{"compound": "β-BaP2Zn2", "method": "GGA-PBEsol", "remark": "doubtful", "density of electronic states g(E) within roughly 0.2 eV on either side of the Fermi level [states/eV per atom]": 0.047}
{"compound": "TaMnB4", "space_group": "R3m", "system": "+2% biaxial strain in the (0001) plane", "method": "GGA-PBE", "density of electronic states g(E) within roughly 0.2 eV on either side of the Fermi level [states/eV per atom]": 0.396, "electron spin polarization in an energy window around EF [%]": 18.21, "maximum site-projected spin moment [μB]": 1.550}
{"compound": "AuSbTe2", "space_group": "P3m1", "method": "GGA-PBEsol", "density of electronic states g(E) within roughly 0.2 eV on either side of the Fermi level [states/eV per atom]": 0.339}
{"compound": "RuTi", "space_group": "Pm-3m", "system": "keeping the ZrRu lattice", "method": "LDA", "density of electronic states g(E) within roughly 0.2 eV on either side of the Fermi level [states/eV per atom]": 0.298}
{"compound": "Zn2Ge", "space_group": "Fm-3m", "method": "revTPSS", "density of electronic states g(E) within roughly 0.2 eV on either side of the Fermi level [states/eV per atom]": 0.198, "average electron speed at the Fermi level [10⁵ m/s]": 10.13}
{"compound": "HfMoSe2Te2", "space_group": "P3m1", "method": "rev-vdW-DF2", "density of electronic states g(E) within roughly 0.2 eV on either side of the Fermi level [states/eV per atom]": 0.338}
{"compound": "ordered Ba0.5Sr0.5GeO3", "space_group": "P4/mmm", "method": "GGA-PBEsol", "density of electronic states g(E) within roughly 0.2 eV on either side of the Fermi level [states/eV per atom]": 0.023}
{"compound": "AgCu2Ni", "space_group": "R3m", "method": "vdW-DF-C09", "density of electronic states g(E) within roughly 0.2 eV on either side of the Fermi level [states/eV per atom]": 0.535, "average electron speed at the Fermi level [10⁵ m/s]": 5.398}
{"compound": "AlRu", "space_group": "Pm-3m", "system": "keeping the HfRu lattice", "method": "GGA-PBE", "density of electronic states g(E) within roughly 0.2 eV on either side of the Fermi level [states/eV per atom]": 1.074, "average electron speed at the Fermi level [10⁵ m/s]": 4.321}
{"compound": "Ta2GaC MAX phase", "space_group": "P63/mmc", "system": "+1% uniaxial strain along [0001], other dimensions held", "method": "GGA-PBE", "density of electronic states g(E) within roughly 0.2 eV on either side of the Fermi level [states/eV per atom]": 0.396, "E_strain [meV per atom]": 1.074, "uniaxial normal stress (compression negative) [GPa]": 2.975}
{"compound": "Ru5Ir3Ag2", "space_group": "Cmmm", "method": "GGA-PBE", "density of electronic states g(E) within roughly 0.2 eV on either side of the Fermi level [states/eV per atom]": 1.274, "electron spin polarization in an energy window around EF [%]": -0.07, "maximum site-projected spin moment [μB]": 0.552}
{"compound": "In2Al2AsSb3", "space_group": "Imm2", "system": "at 2 GPa", "method": "rSCAN", "density of electronic states g(E) within roughly 0.2 eV on either side of the Fermi level [states/eV per atom]": 0.446}
{"compound": "Ta2HfSi6", "space_group": "C222", "method": "GGA-PBEsol", "density of electronic states g(E) within roughly 0.2 eV on either side of the Fermi level [states/eV per atom]": 0.211}
{"compound": "FeMn3", "space_group": "Pm-3m", "method": "GGA-PBE", "remark": "doubtful", "density of electronic states g(E) within roughly 0.2 eV on either side of the Fermi level [states/eV per atom]": 1.560, "average electron speed at the Fermi level [10⁵ m/s]": 2.957, "Voigt–Reuss–Hill shear modulus [GPa]": 145.9, "Hill-averaged Young's modulus [GPa]": 373.8, "second-order elastic constant C11 [GPa]": 408.1, "second-order elastic constant C12 [GPa]": 222.0}
{"compound": "L21 GaMnNi2", "method": "GGA-PBE", "density of electronic states g(E) within roughly 0.2 eV on either side of the Fermi level [states/eV per atom]": 0.696, "average electron speed at the Fermi level [10⁵ m/s]": 4.241, "electron spin polarization in an energy window around EF [%]": -33.40, "maximum site-projected spin moment [μB]": 3.314, "expt.": "ordered moment 3.05 μB (for Mn, 220 K, powder neutron diffraction)"}
{"compound": "C3Ge2Si5", "space_group": "I-4m2", "system": "+3.6% axial strain along [001] at fixed cross-section", "method": "GGA-PBEsol", "density of electronic states g(E) within roughly 0.2 eV on either side of the Fermi level [states/eV per atom]": 0.242, "uniaxial normal stress (compression negative) [GPa]": 8.286}
{"compound": "C2MoV", "space_group": "P4/mmm", "method": "GGA-PBEsol", "density of electronic states g(E) within roughly 0.2 eV on either side of the Fermi level [states/eV per atom]": 0.569, "average electron speed at the Fermi level [10⁵ m/s]": 5.326}
{"compound": "AsIn4NP2", "space_group": "R3m", "method": "GGA-PBE", "density of electronic states g(E) within roughly 0.2 eV on either side of the Fermi level [states/eV per atom]": 0.086}
{"compound": "La2PbSc2Si", "space_group": "I4mm", "system": "keeping the La2Sc2GeSi lattice", "method": "r²SCAN", "density of electronic states g(E) within roughly 0.2 eV on either side of the Fermi level [states/eV per atom]": 1.137}
{"compound": "VS2 (vanadium(IV) sulfide)", "system": "ultrathin sheet, +1.5% uniaxial strain along the shortest lattice vector", "method": "WC", "density of electronic states g(E) within roughly 0.2 eV on either side of the Fermi level [states/eV per atom]": 0.499, "electron spin polarization in an energy window around EF [%]": -14.38, "maximum site-projected spin moment [μB]": 0.713}
{"compound": "Y2Cr2O3S3", "space_group": "P-4m2", "method": "GGA-PBEsol", "density of electronic states g(E) within roughly 0.2 eV on either side of the Fermi level [states/eV per atom]": 0.357, "electron spin polarization in an energy window around EF [%]": 92.25, "maximum site-projected spin moment [μB]": 2.619}
{"compound": "Al2AsN", "space_group": "P4/mmm", "system": "-3% uniaxial deformation along [100]", "method": "LDA (VWN)", "density of electronic states g(E) within roughly 0.2 eV on either side of the Fermi level [states/eV per atom]": 0.146}
{"compound": "Co5Fe3", "space_group": "Pmm2", "method": "r²SCAN", "density of electronic states g(E) within roughly 0.2 eV on either side of the Fermi level [states/eV per atom]": 0.964, "electron spin polarization in an energy window around EF [%]": -75.19, "maximum site-projected spin moment [μB]": 2.658}
{"compound": "TiNi3Si3Ge", "space_group": "Pm", "method": "TPSS", "density of electronic states g(E) within roughly 0.2 eV on either side of the Fermi level [states/eV per atom]": 0.573}